crystal  space group  system  functional  remark  result
MgZnO2  Cm, No. 8  -  r2SCAN meta-GGA  doubtful  hole effective mass mh* harmonically averaged over directions 0.983 m0
HfZrO4  Pmmn, No. 59  -  r2SCAN meta-GGA  doubtful  hole effective mass mh* harmonically averaged over directions 1.584 m0
KBiO2  R-3m  -  PBE+D3  -  hole effective mass mh* harmonically averaged over directions 2.201 m0
Cs2Ge2Br3I3  Cm  -  PBE+D3(BJ)  -  hole effective mass mh* harmonically averaged over directions 0.058 m0
Sn2GeSiO8  I-4, No. 82  -  DFT-LDA  doubtful  hole effective mass mh* harmonically averaged over directions 8.396 m0
SnGe7Se8  Cm, No. 8  +2.4% biaxial strain in the (001) plane, other dimensions held  r2SCAN+rVV10  -  hole effective mass mh* harmonically averaged over directions 1.400 m0; E(ε) − E(0) 7.959 meV/atom; average of the two in-plane principal stresses (tension taken as positive) 2.045 GPa
W3MoO12  I4mm, No. 107  +1.6% uniaxial strain along [001]  DFT (PBEsol)  doubtful  hole effective mass mh* harmonically averaged over directions 1.630 m0
BaCaHf2O6  P4/mmm, No. 123  on the lattice of BaCaTi2O6  mBJ  doubtful  hole effective mass mh* harmonically averaged over directions 1.338 m0